Compound  System  Method  Remark  Initial-state Al 2p binding-energy shift from the perfect crystal (one atom 3.0 Å from the defect's centre) [eV]  Initial-state Al 2p binding-energy shift from the perfect crystal (one atom 3.1 Å from the defect's centre) [eV]  Initial-state Al 2p binding-energy shift from the perfect crystal (one atom 3.3 Å from the defect's centre) [eV]  Initial-state Al 2p binding-energy shift from the perfect crystal (mean over 2 atoms 3.6 Å from the defect's centre) [eV]  Initial-state Al 2p binding-energy shift from the perfect crystal (mean over 2 atoms 3.8 Å from the defect's centre, the lower in value of 2 sorts there) [eV]  Initial-state Al 2p binding-energy shift from the perfect crystal (one atom 3.8 Å from the defect's centre, the higher in value of 2 sorts there) [eV]
2H-aluminium nitride  N_i-Ga_Al complex, charge +3  r²SCAN  such values missed their lab check, which had only other elements  2.15  1.80  1.84  1.13  1.12  1.22